A sheet of NiV2O6 (+1.5% biaxial strain in its plane) was studied in PBEsol+U, where its electron band mass equals 1.12 m0.